DFT results

crystal & symmetry & functional & result \\
\hline
C$_{10}$H$_{14}$O$_4$Pt & P-1 & HSE06+D3 & calculated smallest direct gap 3.762 eV; hole mass (harmonic mean over directions) 2.244 m_e \\
Mn$_2$CuAu$_3$ & Cmmm & PBEsol+DMFT & largest lasting moment of a d shell in the paramagnet 3.781 μB; largest instantaneous moment of a d shell 3.874 μB \\